First-principles data

| formula | symmetry | functional | remark | ΔH_f [eV/atom] |
|---|---|---|---|---|
| Ta-W-Mo compound TaWMo4 | No. 65 | MS-PBEl | doubtful: it includes the strain energy of another functional's geometry | -0.10 |
| Mn-Co-Ni compound Mn2Co2Ni5 | No. 12 | TM | doubtful: it includes the strain energy of another functional's geometry | -0.02 |
| MgNbCo2 | P4/mmm | mBEEF | doubtful: it includes the strain energy of another functional's geometry | -0.15 |
| Ca2MgTl4Al2 | C2/m | WC | - | -0.20 |
| Sr-Ir-In compound SrIr2In2 | No. 139 | PBEsol | - | -0.28 |
| Ti6O2N | No. 136 | PBEsol | - | -1.77 |
| barium magnesium lead germanide Ba4Mg4Pb3Ge | No. 107 | PET-OMAD-S (machine-learned potential) | - | -0.51 |
| Ag2ClF2 | No. 70 | PBEsol | - | -0.82 |
| hafnium copper silicide Hf3Cu4Si2 | No. 189 | r2SCAN+SOC | doubtful: it includes the strain energy of another functional's geometry | -0.53 |
| Cu4SiGeTe6 | Cm | BLYP | - | -0.06 |
| Ag4Ge2S4TeSe | No. 8 | LAK | doubtful: it includes the strain energy of another functional's geometry | -0.32 |
| Cr2Pd5Pt | I4/mmm | r2SCAN-L | not the ground state; doubtful: it includes the strain energy of another functional's geometry | -0.08 |
| Zr-Cu compound Zr8Cu | No. 139 | PET-OMat-S (machine-learned potential) | - | 0.05 |
| Co-Ni-Pt compound Co8NiPt2 | No. 8 | HSE06 | doubtful: it includes the strain energy of another functional's geometry | -0.22 |
| Hf2AgLi3Ba4S10 | No. 1 | PET-OMat-S+D3(BJ) (machine-learned potential) | - | -1.77 |
| Sc6As5Se | C2/m | SOGGA | - | -1.47 |